Rh3SbTe5 [Pnma, orthorhombic] by r2SCAN+rVV10 -> heat of formation -0.49 eV atom⁻¹
YAlAs2 [Pmn21] by r2SCAN+rVV10 -> heat of formation -1.20 eV atom⁻¹
Rh2Sb [Fm-3m, cubic] by r2SCAN meta-GGA -> heat of formation -0.36 eV atom⁻¹
Na11BiSn4O16 [P2] by r2SCAN+rVV10 -> heat of formation -1.85 eV atom⁻¹